Calculated properties

Q: What does r2SCAN+U give for LaCoB₅O₁₀ [P2₁/c]?
A: The elastic stiffness C46 is -0.5 GPa.

Q: What does r2SCAN+rVV10 give for TcBr₄ [Pbca]?
A: The elastic stiffness C11 is 49.4 GPa, the elastic stiffness C12 is 6.7 GPa, the elastic stiffness C13 is 9.9 GPa, the elastic stiffness C22 is 25.9 GPa, the elastic stiffness C23 is 5.8 GPa and the elastic stiffness C33 is 29.6 GPa.

Q: What does r2SCAN meta-GGA give for Ba2IrNbO6 [Fm-3m]?
A: The elastic stiffness C11 is 347 GPa, the elastic stiffness C12 is 105 GPa and the elastic stiffness C44 is 77.6 GPa.

Q: What does r2SCAN+U give for BiNi₂SbO₆ [R3]?
A: The elastic stiffness C11 is 264 GPa, the elastic stiffness C12 is 133 GPa, the elastic stiffness C13 is 107 GPa, the elastic stiffness C33 is 209 GPa, the elastic stiffness C44 is 70.3 GPa and the elastic stiffness C14 is -2.1 GPa.

Q: What does r2SCAN+rVV10 give for C7H8KNO3 [P21/c]?
A: The elastic stiffness C46 is 0.6 GPa.

Q: What does r2SCAN meta-GGA give for Cr₂Ni₃Rh₄ [C2/m]?
A: The elastic stiffness C11 is 343 GPa, the elastic stiffness C12 is 156 GPa, the elastic stiffness C13 is 104 GPa, the elastic stiffness C22 is 300 GPa, the elastic stiffness C23 is 144 GPa and the elastic stiffness C33 is 345 GPa.

Q: What does r2SCAN meta-GGA give for TiRhAs [Pnma]?
A: The elastic stiffness C44 is 74.0 GPa, the elastic stiffness C55 is 94.1 GPa and the elastic stiffness C66 is 96.6 GPa.

Q: What does r2SCAN meta-GGA give for YScAl [Cmcm]?
A: The elastic stiffness C11 is 88.3 GPa, the elastic stiffness C12 is 47.8 GPa, the elastic stiffness C13 is 54.8 GPa, the elastic stiffness C22 is 134 GPa, the elastic stiffness C23 is 6.1 GPa and the elastic stiffness C33 is 130 GPa.

Task: estimate the r2SCAN+rVV10 result for Ca₂Sn₂AsP [P4mm].
Answer: elastic stiffness C11 86.8 GPa, elastic stiffness C12 55.3 GPa, elastic stiffness C13 16.2 GPa, elastic stiffness C33 112 GPa, elastic stiffness C44 24.6 GPa and elastic stiffness C66 50.8 GPa

Task: estimate the r2SCAN+rVV10 result for Sc5Te8 [C2/m].
Answer: elastic stiffness C44 20.0 GPa, elastic stiffness C55 23.3 GPa, elastic stiffness C66 22.7 GPa, elastic stiffness C15 0.5 GPa, elastic stiffness C25 -5.6 GPa and elastic stiffness C35 3.4 GPa

Task: estimate the r2SCAN meta-GGA result for BaPdZrS₃ [P2₁/m].
Answer: elastic stiffness C44 36.4 GPa, elastic stiffness C55 22.7 GPa, elastic stiffness C66 47.2 GPa, elastic stiffness C15 -14.6 GPa, elastic stiffness C25 -5.6 GPa and elastic stiffness C35 6.3 GPa

Task: estimate the r2SCAN meta-GGA result for Ca2In3Sn4 [C2/m].
Answer: elastic stiffness C46 -6.5 GPa

Task: estimate the r2SCAN+U result for BiMnCr₂O₈ [Cmmm].
Answer: elastic stiffness C44 123 GPa, elastic stiffness C55 93.5 GPa and elastic stiffness C66 35.3 GPa

Task: estimate the r2SCAN meta-GGA result for SrHfSi2O7 [C2].
Answer: elastic stiffness C11 297 GPa, elastic stiffness C12 87.5 GPa, elastic stiffness C13 106 GPa, elastic stiffness C22 196 GPa, elastic stiffness C23 123 GPa and elastic stiffness C33 222 GPa

Task: estimate the r2SCAN meta-GGA result for LaMgZn [P-62m].
Answer: elastic stiffness C11 62.9 GPa, elastic stiffness C12 32.5 GPa, elastic stiffness C13 34.1 GPa, elastic stiffness C33 79.0 GPa and elastic stiffness C44 32.2 GPa

Q: What does r2SCAN meta-GGA give for RbErP₂O₇ [P2₁/c]?
A: The elastic stiffness C44 is 17.3 GPa, the elastic stiffness C55 is 18.5 GPa, the elastic stiffness C66 is 53.1 GPa, the elastic stiffness C15 is 7.8 GPa, the elastic stiffness C25 is 6.2 GPa and the elastic stiffness C35 is -4.5 GPa.

Task: estimate the r2SCAN meta-GGA result for Ga₂Ti₇O₆ [C2/m].
Answer: elastic stiffness C44 110 GPa, elastic stiffness C55 102 GPa, elastic stiffness C66 103 GPa, elastic stiffness C15 -6.4 GPa, elastic stiffness C25 28.1 GPa and elastic stiffness C35 -23.0 GPa

Task: estimate the r2SCAN+U result for Sr₃CoRuO₆ [C2/c].
Answer: elastic stiffness C44 53.0 GPa, elastic stiffness C55 73.0 GPa, elastic stiffness C66 62.0 GPa, elastic stiffness C15 18.4 GPa, elastic stiffness C25 -11.3 GPa and elastic stiffness C35 -5.3 GPa

Task: estimate the r2SCAN meta-GGA result for NiTiS₂ [Pnma].
Answer: elastic stiffness C44 69.3 GPa, elastic stiffness C55 74.3 GPa and elastic stiffness C66 66.2 GPa

Q: What does r2SCAN+rVV10 give for C20H22Ag2F12O4S4 [P-1]?
A: The elastic stiffness C24 is -1.0 GPa, the elastic stiffness C25 is 0.1 GPa, the elastic stiffness C26 is -0.7 GPa, the elastic stiffness C34 is -1.5 GPa, the elastic stiffness C35 is -3.4 GPa and the elastic stiffness C36 is 0.5 GPa.

Task: estimate the r2SCAN meta-GGA result for Ca2RuP4 [Pbca].
Answer: elastic stiffness C11 230 GPa, elastic stiffness C12 40.1 GPa, elastic stiffness C13 24.7 GPa, elastic stiffness C22 217 GPa, elastic stiffness C23 37.2 GPa and elastic stiffness C33 167 GPa

Q: What does r2SCAN meta-GGA give for Sc₂CoNiAl [Imm2]?
A: The elastic stiffness C11 is 198 GPa, the elastic stiffness C12 is 98.8 GPa, the elastic stiffness C13 is 85.5 GPa, the elastic stiffness C22 is 169 GPa, the elastic stiffness C23 is 63.6 GPa and the elastic stiffness C33 is 233 GPa.

Task: estimate the r2SCAN+rVV10 result for La5SbSe4 [Immm].
Answer: elastic stiffness C11 118 GPa, elastic stiffness C12 18.4 GPa, elastic stiffness C13 76.6 GPa, elastic stiffness C22 176 GPa, elastic stiffness C23 18.5 GPa and elastic stiffness C33 117 GPa

Task: estimate the r2SCAN meta-GGA result for Ta₄Nb₃Mo [P4/mmm].
Answer: elastic stiffness C11 290 GPa, elastic stiffness C12 157 GPa, elastic stiffness C13 154 GPa, elastic stiffness C33 278 GPa, elastic stiffness C44 44.6 GPa and elastic stiffness C66 37.3 GPa